formula & space group & system & functional & ionisation energy [eV] \\
\hline
K2NiF4-type Ca₂SiO₄ & - & (100) slab, slab thickness = 5.3 Å & HSE06 & 4.75 \\
Ga2Al3AsSb4 & Cm & (010) surface, 6.4 Å film & HSE06 & 5.30 \\